Relaxed structures from a DFT study of the reaction TiCl3* → TiCl2* + Cl* (further dissociation; following TiCl4 → TiCl3* + Cl*; the grafted Ti is bonded to four W of the surface) on bare W(110)

They can include metastable forms and reference structures, such as a clean host or a free molecule. Learned potentials proposed many of the starting structures, and made any amorphous part.

A slab (Cl4TiW64), relaxed in r2SCAN+rVV10 with the first 32 atoms held:
69
Lattice="10.9511 0 0 -3.6504 10.3248 0 0 0 22.5" pbc="T T F"
W 0.913 1.291 6
W 3.65 1.291 6
W 6.388 1.291 6
W 9.126 1.291 6
W 0 3.872 6
W 2.738 3.872 6
W 5.475 3.872 6
W 8.213 3.872 6
W -0.913 6.453 6
W 1.825 6.453 6
W 4.563 6.453 6
W 7.301 6.453 6
W -1.825 9.034 6
W 0.913 9.034 6
W 3.65 9.034 6
W 6.388 9.034 6
W 0 0 8.235
W 2.738 0 8.235
W 5.476 0 8.235
W 8.213 0 8.235
W -0.913 2.581 8.235
W 1.825 2.581 8.235
W 4.563 2.581 8.235
W 7.301 2.581 8.235
W -1.825 5.162 8.235
W 0.913 5.162 8.235
W 3.65 5.162 8.235
W 6.388 5.162 8.235
W -2.738 7.744 8.235
W 0 7.744 8.235
W 2.738 7.744 8.235
W 5.475 7.744 8.235
W 0.911 1.29 10.481
W 3.633 1.271 10.466
W 6.381 1.292 10.48
W 9.115 1.303 10.474
W 0 3.872 10.468
W 2.744 3.864 10.488
W 5.476 3.872 10.466
W 8.207 3.88 10.488
W 1.836 6.44 10.475
W -0.911 6.454 10.481
W 4.57 6.451 10.48
W 7.318 6.472 10.466
W -1.825 9.034 10.463
W 0.912 9.03 10.477
W 3.65 9.034 10.475
W 6.389 9.039 10.477
W 8.218 0.008 12.636
W 10.032 2.574 12.624
W 0.919 5.17 12.625
W 6.377 5.197 12.649
W 2.733 7.735 12.636
W 0.022 7.759 12.627
W 5.426 7.788 12.632
W 8.191 7.767 12.644
W -0.89 10.301 12.643
W 1.875 10.281 12.632
W 7.279 10.309 12.628
W 4.575 2.547 12.65
W 1.752 2.615 12.652
W -1.753 5.129 12.653
W 7.271 2.572 12.769
W 3.681 5.172 12.769
Cl 3.028 1.67 14.566
Cl 7.921 6.071 14.566
Ti 5.477 3.872 14.738
Cl 7.372 2.643 15.336
Cl 3.581 5.1 15.339

A slab (Cl4TiW64), relaxed in r2SCAN+rVV10 with the first 32 atoms held:
69
Lattice="10.9511 0 0 -3.6504 10.3248 0 0 0 22.5" pbc="T T F"
W 0.913 1.291 6
W 3.65 1.291 6
W 6.388 1.291 6
W 9.126 1.291 6
W 0 3.872 6
W 2.738 3.872 6
W 5.475 3.872 6
W 8.213 3.872 6
W -0.913 6.453 6
W 1.825 6.453 6
W 4.563 6.453 6
W 7.301 6.453 6
W -1.825 9.034 6
W 0.913 9.034 6
W 3.65 9.034 6
W 6.388 9.034 6
W 0 0 8.235
W 2.738 0 8.235
W 5.476 0 8.235
W 8.213 0 8.235
W -0.913 2.581 8.235
W 1.825 2.581 8.235
W 4.563 2.581 8.235
W 7.301 2.581 8.235
W -1.825 5.162 8.235
W 0.913 5.162 8.235
W 3.65 5.162 8.235
W 6.388 5.162 8.235
W -2.738 7.744 8.235
W 0 7.744 8.235
W 2.738 7.744 8.235
W 5.475 7.744 8.235
W 0.917 1.295 10.482
W 3.65 1.272 10.482
W 6.388 1.282 10.465
W 9.122 1.291 10.471
W 0.006 3.872 10.482
W 2.744 3.875 10.476
W 5.49 3.891 10.457
W 8.216 3.872 10.491
W -0.9 6.453 10.467
W 1.832 6.451 10.477
W 4.562 6.456 10.474
W 7.311 6.454 10.493
W -1.827 9.029 10.474
W 0.905 9.036 10.479
W 3.639 9.04 10.483
W 6.384 9.036 10.47
W 8.225 0.016 12.624
W -0.873 2.555 12.626
W 4.583 2.608 12.604
W 0.902 5.136 12.635
W -0.005 7.728 12.627
W 2.742 7.728 12.624
W 5.48 7.739 12.64
W 8.21 7.746 12.621
W 7.272 10.32 12.623
W 1.825 2.584 12.705
W 7.332 2.565 12.653
W -1.794 5.162 12.686
W 3.649 5.157 12.66
W 6.331 5.201 12.652
W -0.893 10.276 12.673
W 5.466 0.003 12.754
Cl 7.634 4.281 14.559
Cl 1.873 0.95 14.901
Ti 4.12 1.633 14.918
Cl 2.041 10.276 15.275
Cl 4.504 3.212 16.434

A slab (Cl4TiW64), relaxed in r2SCAN+rVV10 with the first 32 atoms held:
69
Lattice="10.9511 0 0 -3.6504 10.3248 0 0 0 22.5" pbc="T T F"
W 0.913 1.291 6
W 3.65 1.291 6
W 6.388 1.291 6
W 9.126 1.291 6
W 0 3.872 6
W 2.738 3.872 6
W 5.476 3.872 6
W 8.213 3.872 6
W -0.913 6.453 6
W 1.825 6.453 6
W 4.563 6.453 6
W 7.301 6.453 6
W -1.825 9.034 6
W 0.913 9.034 6
W 3.65 9.034 6
W 6.388 9.034 6
W 0 0 8.235
W 2.738 0 8.235
W 5.476 0 8.235
W 8.213 0 8.235
W -0.913 2.581 8.235
W 1.825 2.581 8.235
W 4.563 2.581 8.235
W 7.301 2.581 8.235
W -1.825 5.162 8.235
W 0.913 5.162 8.235
W 3.65 5.162 8.235
W 6.388 5.162 8.235
W -2.738 7.744 8.235
W 0 7.744 8.235
W 2.738 7.744 8.235
W 5.476 7.744 8.235
W 0.912 1.288 10.483
W 3.633 1.271 10.466
W 6.383 1.294 10.48
W 9.114 1.299 10.472
W 0.003 3.87 10.473
W 2.742 3.862 10.489
W 5.482 3.867 10.462
W 8.208 3.875 10.48
W 1.839 6.443 10.476
W -0.908 6.454 10.476
W 4.574 6.452 10.489
W 7.313 6.475 10.466
W -1.814 9.026 10.46
W 0.913 9.03 10.476
W 3.653 9.032 10.473
W 6.39 9.036 10.483
W 8.224 0.002 12.627
W 10.936 0.011 12.617
W 4.574 2.549 12.649
W 10.041 2.57 12.627
W -1.759 5.127 12.628
W 0.929 5.166 12.633
W 6.423 5.163 12.648
W -2.71 7.731 12.646
W -0.003 7.746 12.639
W 2.74 7.728 12.633
W -0.891 10.303 12.645
W 1.881 10.274 12.628
W 1.767 2.609 12.659
W 3.661 5.155 12.745
W 5.43 7.789 12.659
W 7.286 2.592 12.785
Cl 3.046 1.66 14.572
Cl 6.751 6.9 14.572
Ti 5.524 3.838 14.737
Cl 3.677 5.145 15.319
Cl 7.359 2.54 15.368

A slab (Cl4TiW64), relaxed in r2SCAN+rVV10 with the first 32 atoms held:
69
Lattice="10.9511 0 0 -3.6504 10.3248 0 0 0 22.5" pbc="T T F"
W 0.913 1.291 6
W 3.65 1.291 6
W 6.388 1.291 6
W 9.126 1.291 6
W 0 3.872 6
W 2.738 3.872 6
W 5.475 3.872 6
W 8.213 3.872 6
W -0.913 6.453 6
W 1.825 6.453 6
W 4.563 6.453 6
W 7.301 6.453 6
W -1.825 9.034 6
W 0.913 9.034 6
W 3.65 9.034 6
W 6.388 9.034 6
W 0 0 8.235
W 2.738 0 8.235
W 5.476 0 8.235
W 8.213 0 8.235
W -0.913 2.581 8.235
W 1.825 2.581 8.235
W 4.563 2.581 8.235
W 7.301 2.581 8.235
W -1.825 5.162 8.235
W 0.913 5.162 8.235
W 3.65 5.162 8.235
W 6.388 5.162 8.235
W -2.738 7.744 8.235
W 0 7.744 8.235
W 2.738 7.744 8.235
W 5.475 7.744 8.235
W 8.22 3.887 10.45
W 0.909 1.286 10.465
W 3.658 1.287 10.489
W 6.397 1.279 10.474
W 9.125 1.295 10.476
W 0.006 3.863 10.486
W 2.741 3.868 10.492
W 5.472 3.878 10.482
W 1.832 6.447 10.48
W -0.906 6.458 10.481
W 4.563 6.465 10.467
W 7.299 6.456 10.476
W -1.831 9.034 10.472
W 0.912 9.034 10.467
W 3.635 9.046 10.485
W 6.373 9.043 10.482
W 0.013 0.009 12.618
W -0.892 2.594 12.635
W 7.319 2.611 12.635
W 9.111 5.15 12.632
W 0.862 5.189 12.646
W 6.393 5.175 12.636
W -0.016 7.725 12.612
W 2.729 7.704 12.62
W 5.465 7.731 12.62
W 8.195 7.741 12.637
W -0.941 10.312 12.62
W 1.824 2.581 12.669
W 4.648 2.563 12.662
W 3.648 5.178 12.674
W 1.791 10.302 12.732
W 8.213 0.016 12.758
Cl 3.305 3.468 14.562
Ti 6.715 1.491 14.952
Cl 1.346 10.256 15.202
Cl 4.833 10.32 15.256
Cl 6.653 3.13 16.445

A slab (Cl4TiW64), relaxed in r2SCAN+rVV10 with the first 32 atoms held:
69
Lattice="10.9511 0 0 -3.6504 10.3248 0 0 0 22.5" pbc="T T F"
W 0.913 1.291 6
W 3.65 1.291 6
W 6.388 1.291 6
W 9.126 1.291 6
W 0 3.872 6
W 2.738 3.872 6
W 5.475 3.872 6
W 8.213 3.872 6
W -0.913 6.453 6
W 1.825 6.453 6
W 4.563 6.453 6
W 7.301 6.453 6
W -1.825 9.034 6
W 0.913 9.034 6
W 3.65 9.034 6
W 6.388 9.034 6
W 0 0 8.235
W 2.738 0 8.235
W 5.476 0 8.235
W 8.213 0 8.235
W -0.913 2.581 8.235
W 1.825 2.581 8.235
W 4.563 2.581 8.235
W 7.301 2.581 8.235
W -1.825 5.162 8.235
W 0.913 5.162 8.235
W 3.65 5.162 8.235
W 6.388 5.162 8.235
W -2.738 7.744 8.235
W 0 7.744 8.235
W 2.738 7.744 8.235
W 5.475 7.744 8.235
W 0.906 1.282 10.459
W 3.652 1.289 10.497
W 6.397 1.284 10.466
W 9.124 1.295 10.473
W 0.008 3.863 10.485
W 2.743 3.864 10.492
W 5.47 3.877 10.487
W 8.217 3.882 10.451
W -0.907 6.441 10.466
W 1.829 6.451 10.487
W 4.567 6.464 10.461
W 7.301 6.456 10.473
W -1.822 9.031 10.481
W 0.902 9.029 10.476
W 3.641 9.039 10.478
W 6.377 9.044 10.474
W -0.895 2.585 12.636
W 7.321 2.614 12.631
W 0.862 5.217 12.648
W 6.388 5.167 12.64
W 9.117 5.154 12.617
W 2.79 7.69 12.627
W 5.476 7.728 12.62
W 8.194 7.741 12.621
W -3.638 10.324 12.612
W 2.675 0.031 12.658
W 5.492 0.004 12.708
W 1.82 2.566 12.67
W 4.646 2.553 12.714
W 3.658 5.171 12.673
W 0.02 7.729 12.66
W 4.551 10.32 12.762
Cl 3.21 3.54 14.538
Cl 0.283 9.372 14.554
Ti 6.614 1.307 14.831
Cl 4.801 10.267 15.275
Cl 5.39 1.965 16.578

A slab (Cl4TiW64), relaxed in r2SCAN+rVV10 with the first 32 atoms held:
69
Lattice="10.9511 0 0 -3.6504 10.3248 0 0 0 22.5" pbc="T T F"
W 0.913 1.291 6
W 3.65 1.291 6
W 6.388 1.291 6
W 9.126 1.291 6
W 0 3.872 6
W 2.738 3.872 6
W 5.475 3.872 6
W 8.213 3.872 6
W -0.913 6.453 6
W 1.825 6.453 6
W 4.563 6.453 6
W 7.301 6.453 6
W -1.825 9.034 6
W 0.913 9.034 6
W 3.65 9.034 6
W 6.388 9.034 6
W 0 0 8.235
W 2.738 0 8.235
W 5.476 0 8.235
W 8.213 0 8.235
W -0.913 2.581 8.235
W 1.825 2.581 8.235
W 4.563 2.581 8.235
W 7.301 2.581 8.235
W -1.825 5.162 8.235
W 0.913 5.162 8.235
W 3.65 5.162 8.235
W 6.388 5.162 8.235
W -2.738 7.744 8.235
W 0 7.744 8.235
W 2.738 7.744 8.235
W 5.475 7.744 8.235
W 8.22 3.881 10.445
W 0.911 1.29 10.453
W 3.654 1.287 10.489
W 6.372 1.288 10.464
W 9.132 1.285 10.484
W 0.005 3.867 10.483
W 2.745 3.866 10.494
W 5.473 3.886 10.481
W 1.831 6.448 10.482
W -0.909 6.459 10.481
W 4.564 6.456 10.454
W 7.293 6.456 10.486
W -1.833 9.036 10.479
W 0.914 9.039 10.467
W 3.646 9.041 10.489
W 6.384 9.035 10.49
W -0.891 2.601 12.642
W 7.327 2.608 12.619
W 9.112 5.144 12.631
W 0.865 5.182 12.646
W 6.386 5.177 12.645
W -2.706 7.715 12.642
W -0.005 7.735 12.622
W 2.73 7.707 12.616
W -0.935 10.302 12.618
W 0.036 0.006 12.668
W 8.177 0.079 12.658
W 4.622 2.522 12.722
W 1.788 2.568 12.666
W 3.641 5.187 12.661
W 5.481 7.723 12.66
W 1.808 10.308 12.741
Cl 3.235 3.516 14.547
Cl 5.825 9.43 14.554
Ti 6.322 1.795 14.857
Cl 2.127 9.896 15.239
Cl 6.398 3.349 16.446

A slab (Cl4TiW64), relaxed in r2SCAN+rVV10 with the first 32 atoms held:
69
Lattice="10.9511 0 0 -3.6504 10.3248 0 0 0 22.5" pbc="T T F"
W 0.913 1.291 6
W 3.65 1.291 6
W 6.388 1.291 6
W 9.126 1.291 6
W 0 3.872 6
W 2.738 3.872 6
W 5.475 3.872 6
W 8.213 3.872 6
W -0.913 6.453 6
W 1.825 6.453 6
W 4.563 6.453 6
W 7.301 6.453 6
W -1.825 9.034 6
W 0.913 9.034 6
W 3.65 9.034 6
W 6.388 9.034 6
W 0 0 8.235
W 2.738 0 8.235
W 5.476 0 8.235
W 8.213 0 8.235
W -0.913 2.581 8.235
W 1.825 2.581 8.235
W 4.563 2.581 8.235
W 7.301 2.581 8.235
W -1.825 5.162 8.235
W 0.913 5.162 8.235
W 3.65 5.162 8.235
W 6.388 5.162 8.235
W -2.738 7.744 8.235
W 0 7.744 8.235
W 2.738 7.744 8.235
W 5.475 7.744 8.235
W 0.905 1.278 10.46
W 3.652 1.292 10.49
W 6.39 1.295 10.491
W 9.128 1.295 10.459
W -0.002 3.861 10.47
W 2.744 3.863 10.486
W 5.467 3.874 10.515
W 8.204 3.878 10.476
W 1.818 6.439 10.453
W -0.913 6.455 10.479
W 4.563 6.456 10.485
W 7.296 6.466 10.47
W -1.822 9.035 10.471
W 0.912 9.033 10.467
W 6.38 9.034 10.48
W 3.651 9.053 10.47
W -0.908 2.606 12.611
W 7.376 2.556 12.648
W -1.816 5.168 12.627
W 0.874 5.2 12.62
W 2.705 7.706 12.619
W 8.216 7.729 12.621
W -0.014 7.755 12.642
W -3.624 10.322 12.61
W -0.923 10.313 12.613
W 8.187 0.035 12.685
W 1.802 2.597 12.652
W 4.579 2.584 12.722
W 3.59 5.195 12.678
W 6.379 5.208 12.691
W 5.489 7.71 12.692
W 1.793 10.315 12.729
Cl 3.121 3.483 14.604
Cl 6.285 3.51 14.604
Ti 3.28 9.031 14.729
Cl 5.606 9.31 14.866
Cl 5.132 0.008 15.341

A slab (Cl4TiW64), relaxed in r2SCAN+rVV10 with the first 32 atoms held:
69
Lattice="10.9511 0 0 -3.6504 10.3248 0 0 0 22.5" pbc="T T F"
W 0.913 1.291 6
W 3.65 1.291 6
W 6.388 1.291 6
W 9.126 1.291 6
W 0 3.872 6
W 2.738 3.872 6
W 5.476 3.872 6
W 8.213 3.872 6
W -0.913 6.453 6
W 1.825 6.453 6
W 4.563 6.453 6
W 7.301 6.453 6
W -1.825 9.034 6
W 0.913 9.034 6
W 3.65 9.034 6
W 6.388 9.034 6
W 0 0 8.235
W 2.738 0 8.235
W 5.476 0 8.235
W 8.213 0 8.235
W -0.913 2.581 8.235
W 1.825 2.581 8.235
W 4.563 2.581 8.235
W 7.301 2.581 8.235
W -1.825 5.162 8.235
W 0.913 5.162 8.235
W 3.65 5.162 8.235
W 6.388 5.162 8.235
W -2.738 7.744 8.235
W 0 7.744 8.235
W 2.738 7.744 8.235
W 5.476 7.744 8.235
W 6.397 1.303 10.447
W 0.926 1.283 10.475
W 3.649 1.295 10.488
W 9.136 1.283 10.48
W 0.004 3.865 10.478
W 2.739 3.87 10.496
W 5.465 3.878 10.48
W 8.211 3.868 10.464
W -0.923 6.439 10.451
W 1.824 6.45 10.477
W 4.552 6.463 10.474
W 7.294 6.454 10.478
W -1.828 9.033 10.477
W 0.915 9.037 10.453
W 3.655 9.034 10.488
W 6.387 9.035 10.496
W 5.491 0.022 12.605
W -0.904 2.6 12.634
W 7.298 2.577 12.607
W -1.824 5.163 12.623
W 0.879 5.186 12.639
W 6.403 5.176 12.634
W -2.704 7.719 12.639
W -0.007 7.735 12.616
W 8.172 0.044 12.665
W 1.781 2.597 12.658
W 4.618 2.557 12.665
W 3.634 5.187 12.656
W 5.505 7.706 12.658
W -3.622 10.317 12.657
W 2.709 7.725 12.758
W -0.921 10.291 12.759
Cl 3.308 3.456 14.566
Cl 5.805 9.431 14.566
Ti 0.928 9.057 14.707
Cl 2.741 7.723 15.332
Cl -0.933 10.323 15.332
